Task: estimate the r2SCAN+U+rVV10 result for TlCrBr₄ [No. 15].
Answer: m_h at 4° to [100] 0.48 m_e, m_h* (4° from c*) 4.7 m_e and hole effective mass along b 9.5 m_e

Task: estimate the r2SCAN+rVV10 result for BiCl3 [Pnma].
Answer: hole effective mass along c 1.8 m_e, hole effective mass along b 1.8 m_e and hole eff. mass (a direction) 3.4 m_e